Simulation summary

Compound, Symmetry, Case, Method, Remark, Result
AuBaSnZn2, I4mm, -, AM05, -, N(E) within ~0.2 eV of E_F 0.403 states/eV per atom
NiAs-type BaO, P63/mmc, -3% biaxial strain in the (11-20) plane, sX-LDA, -, volume per atom 18.6 Å3/atom
Ga5AlP2As4, R3, +1.2% uniaxial strain along [1-100], GGA-PBEsol, without LO-TO splitting, highest Γ-point phonon frequency 403 1/cm
SrMgPt2Sn, I-4m2, -, PET-MAD-S 1.6 (machine-learned potential), -, lowest zone-centre optic mode frequency (negative when imaginary) 90.04 1/cm
NbPtAl2, P4/mmm, +0.75% uniaxial strain along [001], LDA, -, N(E) within ~0.2 eV of E_F 0.463 states/eV per atom; mean Fermi velocity ⟨v_F⟩ 4.269 10⁵ m/s
Be2CdS2Se, Imm2, uniaxial strain ∥ [100]: -0.8%, GLLB-SC, -, theoretical bandgap energy 2.91 eV
S5SeSnTi2, Cm, -, r2SCAN+rVV10, -, lattice parameter a 13.41 Å; cell length b 3.532 Å; unit cell dimension c 8.448 Å; volumetric mass density 3.910 g/cm^3; average nearest-neighbor distance 2.424 Å; conventional-cell β 105.5 degrees
CMo2Si2Sr, P4/mmm, -, LAK, -, N(E) within ~0.2 eV of E_F 0.391 states/eV per atom
Sb2Sc, I4/mcm, -, GGA-PBEsol, -, compression modulus 72 GPa
BiSeO, I4/mmm, at 4 GPa, GGA-PBEsol, -, theoretical E_g^dir 0.498 eV
TaNbRu6, P4/mmm, -, HSE, without LO-TO splitting, highest Γ-point phonon frequency 216 1/cm
K2ScH5, P4/mmm, -, LDA, without LO-TO splitting, highest Γ-point phonon frequency 1749 1/cm